DFT results

Crystal & Space group & System & Theory & Remark & Result \\
\hline
gas-phase dissociative ionization e⁻ + Co(CO)(NO)(thf) → Co(NO)(thf) + CO⁺ + 2 e⁻ & - & thf: tetrahydrofuran & ωB97M-V//ωB97X-D3(BJ) & not checked against measurements; spin-contaminated & 0 K thermochemical threshold energy 15.45 eV \\
α-quartz SiO2 & P3221 & Ge on Si's site next to interstitial Cu, in its lowest form at each charge & HSE & not checked against measurements & ε(2+/+) − E$_{v}$ 1.50 eV \\
initially bare 4H-SiC(11$\bar{2}$0) after adsorption of 7.5 Cl per nm² & - & removal of one surface atom as CCl4(g), surface area of 1.07 nm² per cell & r²SCAN+rVV10 & not checked against measurements; an upper bound & E$_{removal}$ (easiest site found, any ligands from the surface) 9.27 eV \\
gaseous RhClF2 & - & - & PBE0-D3(BJ)//ωB97X-D3(BJ) & the singlet is spin-contaminated, so the true gap may be twice this & ΔE(triplet → singlet) 32.9 kJ mol⁻¹ \\
TaI$_{5}$(ads) → TaI$_{4}$(ads) + I(ads) on Al-terminated Al$_{3}$Ta(110), CH$_{3}$CH(CH$_{2}$)CH$_{3}$-precovered at 3.6 nm⁻² & - & in-plane cell area 1.4 nm² & harmonic transition-state theory on optB88-vdW//rev-vdW-DF2 & the same calculation in rev-vdW-DF2 missed its lab check on clean surfaces' barriers; the layer rearranges into a higher form than its reference, and a lower one may exist; may be too fast, as any rise to the separated fragments isn't counted & log10 of the forward rate coefficient in s⁻¹ at 200 °C 12.3; log10 of the forward rate coefficient in s⁻¹ at 300 °C 12.4; log10 of the forward rate coefficient in s⁻¹ at 400 °C 12.4 \\
ZnTe & - & V$_{\mathrm{Te}}$, total magnetic moment 1 μB for q = +1 and 0 μB for q = 0 & DD-r²SCAN & one charge is never the lowest (negative U); one vibration describes it poorly; from an extrapolated curve; such values missed their lab check & Huang–Rhys factor in charge state +1, starting from the geometry of charge state 0 100 \\
hexagonal La2O3 & P-3m1 & Sr on La's site next to interstitial H, charge -1, spin 1/2, about Cs symmetry, nucleus: H with 6 O at 2.46 to 2.53 Å, 5 La at 2.70 to 2.79 Å and 1 Sr at 2.71 Å, part of the defect and with the most spin & r²SCAN on HSE06 geometries & this charge is never the stable one & A$_{iso}$(¹H) 1131 MHz; ¹H anisotropic hyperfine constant b (A∥ = a + 2b) 2.34 MHz; spin density integrated over the atom's Voronoi cell 0.618 electrons \\
rupture of the Si–Si bond in Si(SiH$_{3}$)$_{2}$F-SiH$_{3}$ (a cluster representing silicon) by hydrolysis in aqueous medium with NH$_{3}$ as promoter & - & associative pathway, 3 additional explicit waters, etchant concentration 1 mol/L & r²SCAN-D4/SMD//B3LYP-D4 & this method missed its lab check & complexation free energy at 25 °C (reactant complex minus separated reactants) 21.3 kJ mol⁻¹; Gibbs energy of activation for TS1 measured from the separated reactants (Si-O formation and H transfer, 25 °C) 22.9 kJ mol⁻¹; relative free energy ΔG of the adduct IM1 at 25 °C (separated reactants taken as zero) 20.7 kJ mol⁻¹; Gibbs free energy of TS2 (Si–Si bond cleavage) relative to the separated reactants at 25 °C 48.1 kJ mol⁻¹; second-intermediate free energy referenced to the free reactants (bond broken, entering group bonded to the centre, 25 °C) 47.2 kJ mol⁻¹; product-complex free energy at 25 °C, referenced to the free reactants -81.9 kJ mol⁻¹ \\